Calculated properties

Ni at the (10-11)[1-210] symmetric tilt grain boundary in hcp Ru, solute in place of Ru, solute density per area 7.6 nm⁻²
functional: r2SCAN
nearest-neighbor Ni-Ru distance (shortest): 2.45 Å
shortest nickel-nickel distance: 2.70 Å
Bader charge of the Ni solute: 0.00 e
Δδ_n (normal expansion, relative to clean GB): -0.22 Å